Computed values

monoclinic ordered Cs0.5Rb0.5GeCl3 [Pm, #6] was studied in r2SCAN, where its ΔE_mix vs. P21/m RbGeCl3 and P21/m CsGeCl3 equals 2.138 meV/atom.